Relaxed structures from a DFT study of these cases:
- solid Cr(C5H5)(CO)3H; molecular crystal
- gaseous Cr(C5H5)(CO)3H

They can include metastable forms, forms that only their symmetry keeps from distorting, and reference structures, such as a clean host or a free molecule. Many lattices were held, and may come from another functional.

The crystal (Cr(C5H5)(CO)3H), relaxed in rev-vdW-DF2 with the lattice free:
{"group": "P2_1/c", "cell": {"a": 10.733, "b": 7.118, "c": 12.058, "beta": 121.18}, "sites": [["C", "4e", 0.0822, 0.515, 0.7304], ["C", "4e", 0.1855, 0.214, 0.0898], ["C", "4e", 0.245, 0.7065, 0.1923], ["C", "4e", 0.2517, 0.7173, 0.586], ["C", "4e", 0.2993, 0.1907, 0.324], ["C", "4e", 0.3673, 0.7235, 0.8093], ["C", "4e", 0.3771, 0.5997, 0.6369], ["C", "4e", 0.4486, 0.6034, 0.7747], ["Cr", "4e", 0.2288, 0.0119, 0.1969], ["H", "4e", 0.0688, 0.0281, 0.0721], ["H", "4e", 0.1617, 0.6119, 0.1853], ["H", "4e", 0.1735, 0.7438, 0.4838], ["H", "4e", 0.3942, 0.7437, 0.4073], ["H", "4e", 0.4109, 0.5188, 0.5805], ["H", "4e", 0.452, 0.0279, 0.6584], ["O", "4e", 0.0151, 0.038, 0.7532], ["O", "4e", 0.1524, 0.1602, 0.5172], ["O", "4e", 0.3445, 0.1914, 0.9034]]}

A free molecule (8 C, 1 Cr, 6 H and 3 O atoms), relaxed in rev-vdW-DF2:
18
pbc="F F F"
H -0.177 -2.39 -1.13
H 2.206 -1.248 -0.557
H -1.89 -0.433 -1.851
H 1.958 1.427 -0.93
H -0.576 1.921 -1.73
H -1.737 -0.05 0.799
O -1.448 2.548 1.583
O 1.853 0.543 2.667
O -1.004 -2.241 2.25
C -0.939 1.576 1.18
C 1.067 0.353 1.825
C -0.669 -1.34 1.587
C 0.053 -1.328 -1.183
C 1.309 -0.726 -0.878
C -0.85 -0.297 -1.567
C 1.178 0.685 -1.075
C -0.157 0.945 -1.499
Cr -0.178 0.055 0.51

A free molecule (8 C, 1 Cr, 6 H and 3 O atoms), relaxed in rev-vdW-DF2:
18
pbc="F F F"
H -0.704 -2.285 -1.132
H 1.829 -1.351 -1.324
H -2.379 -0.157 -1.147
H 1.716 1.341 -1.448
H -0.875 2.084 -1.347
H -1.081 -0.842 1.36
O -1.951 1.584 2.182
O 2.06 1.635 1.983
O 1.067 -2.249 2.209
C -1.174 0.975 1.556
C 1.258 1.001 1.419
C 0.662 -1.357 1.572
C -0.411 -1.241 -1.203
C 0.924 -0.749 -1.311
C -1.294 -0.119 -1.21
C 0.863 0.67 -1.38
C -0.502 1.063 -1.324
Cr -0.008 -0.002 0.545
